Simulation summary

GaTe (gallium(II) telluride) (space group R3m)
functional: PET-OMat-S (machine-learned potential)
remark: doubtful: it includes the strain energy of another functional's geometry
energy of formation: -0.4 eV/atom
observed: GaTe (C2/m): formation enthalpy -0.40421 eV/atom (298 K, calorimetry)

Ti2TaMoC4 (space group P2/m)
functional: RPA@r2SCAN
remark: doubtful: it includes the strain energy of another functional's geometry
energy of formation: -0.7 eV/atom